Computed values

PBEsol run on BaSrTi2O6 in P4/mmm, P4/mmm order with 33% unlike pairs (remark: doubtful: the cells may differ in a second way, such as a distortion that only some of them made, so their differences needn't come from the stated change) finished: calculated VBM–CBM gap = 1.81 eV [measured: Ba0.5Sr0.5TiO3 (alloy, Pm-3m): optical gap 3.96 eV (film)]
AM05 run on CTiO4 in F-43m finished: bulk modulus B = 138 GPa
MACE-MPA-0 (machine-learned potential) run on BaSc2ZrS4 in C2/m, +0.75% biaxial strain in the (001) plane finished: mean atomic volume = 22.5 A^3/atom
PET-OMat-S (machine-learned potential) run on MoWN2 in P-6m2, +2% biaxial strain in the (0001) plane finished: strain energy per atom = 12.98 meV per atom, mean in-plane stress (negative in compression) = 9.742 GPa
PBE run on FeI2, sheet, +0.5% biaxial strain in its plane (remark: not the ground state) finished: average nearest-neighbor distance = 2.832 angstrom, vertical distance between the top and bottom atoms = 3.210 angstrom, shortest Fe–neighbor distance in the first coordination shell = 2.832 angstrom, maximum distance from Fe to its first-shell neighbors = 2.832 angstrom
PBE+D3 run on Pb3Si in P3m1 finished: C33 = 53.37 GPa, C44 = 8.59 GPa, Poisson's ratio νH in the Hill approximation = 0.336, polycrystalline P-wave velocity = 2.381 km/s, shear sound speed (polycrystalline) = 1.185 km/s, elastic Debye temperature θD = 119.0 K
SevenNet-0 (machine-learned potential) run on MgGeZnO3 in P3m1, on the lattice of MgCdZnO3 finished: lowest zone-center optical phonon frequency (negative if imaginary) = -110.8 1/cm
WC run on FePtNi2 in Pmmm finished: net spin moment = 1.14 μB per atom